First-principles data

* wurtzite-type ZnO(10−10)/Pt(001) interface: r2SCAN+rVV10 (remark: this method failed a lab check: a work of adhesion's change between two substrates) work of separation 2.04 J/m², work of adhesion (at most twice the metal's surface energy) 2.04 J/m², contact angle 101 degrees
* Fm-3m Pt(100) on Im-3m Na(100): r2SCAN+rVV10 work of separation 2.33 J/m², shortest distance across 2.75 Å, contact potential 3.17 eV